DFT results

indium monoarsenide (InAs) in F-43m, (111) coherent twin boundary, rotational twin, 2% biaxial compressive strain in-plane, periodic images 36 Å apart
functional: TASK on r2SCAN geometries
remark: not checked against measurements; a shift away from the gap comes only from the repetition
theoretical BGN: -0.005 eV
valence band edge shift with respect to the perfect crystal: 0.004 eV
conduction band minimum relative to that of the pristine bulk: 0.009 eV

gallium monoarsenide (GaAs) in F-43m, (111) intrinsic stacking fault, stretched by 3% perpendicular to the plane, with the work term for that constant stress included, periodic images 47 Å apart
functional: TASK on r2SCAN geometries
remark: not checked against measurements; a shift away from the gap comes only from the repetition
theoretical BGN: 0.009 eV
valence band edge shift with respect to the perfect crystal: 0.016 eV
conduction band minimum relative to that of the pristine bulk: 0.007 eV

carborundum (SiC) in P63mc, (3,1) single Shockley-type stacking fault on (0001), 4H polytype, Zhdanov symbol read towards the Si-terminated face, in-plane biaxial strain of −2% (compressive), fault-fault separation of 51 Å
functional: HSE06 on r2SCAN geometries
remark: not checked against measurements; a shift away from the gap comes only from the repetition
theoretical BGN: 0.154 eV
valence band edge shift with respect to the perfect crystal: -0.003 eV
conduction band minimum relative to that of the pristine bulk: -0.157 eV

gallium monophosphide (GaP) in F-43m, (111) intrinsic stacking fault, repeat distance 44 Å
functional: HSE06 on r2SCAN geometries
theoretical BGN: 0.026 eV
valence band edge shift with respect to the perfect crystal: 0.024 eV
conduction band minimum relative to that of the pristine bulk: -0.002 eV
theoretical bandgap of the fault-free crystal: 2.258 eV

indium monophosphide (InP) in F-43m, embedded four-layer slab with hexagonal stacking on (111), both interfaces combined, period 55 Å
functional: HSE06 on r2SCAN geometries
remark: not checked against measurements; a shift away from the gap comes only from the repetition
theoretical BGN: 0.000 eV
valence band edge shift with respect to the perfect crystal: 0.021 eV
conduction band minimum relative to that of the pristine bulk: 0.021 eV

BeO in P63mc, I2 stacking fault on (0001), under 3% tensile strain along the plane's normal, counting the work against that constant stress, repeated every 50 Å
functional: HSE06 on r2SCAN geometries
remark: not checked against measurements
theoretical BGN: 0.066 eV
valence band edge shift with respect to the perfect crystal: 0.044 eV
conduction band minimum relative to that of the pristine bulk: -0.022 eV
theoretical bandgap of the fault-free crystal: 9.169 eV

zinc telluride (ZnTe) in F-43m, (111) intrinsic stacking fault, ε_∥ = +2% (biaxial, in-plane, tension positive), repeat distance 49 Å
functional: TASK on r2SCAN geometries
remark: not checked against measurements; a shift away from the gap comes only from the repetition
theoretical BGN: -0.016 eV
valence band edge shift with respect to the perfect crystal: -0.007 eV
conduction band minimum relative to that of the pristine bulk: 0.009 eV

CdS in P63mc, I2 stacking fault on (0001), repeated every 47 Å
functional: r²SCAN
remark: not checked against measurements
theoretical BGN: 0.023 eV
valence band edge shift with respect to the perfect crystal: 0.006 eV
conduction band minimum relative to that of the pristine bulk: -0.017 eV

AlN in P63mc, I1 stacking fault on (0001), under 2% compressive biaxial strain in the plane, repeated every 48 Å
functional: TASK on r2SCAN geometries
remark: not checked against measurements
theoretical BGN: 0.433 eV
valence band edge shift with respect to the perfect crystal: 0.071 eV
conduction band minimum relative to that of the pristine bulk: -0.362 eV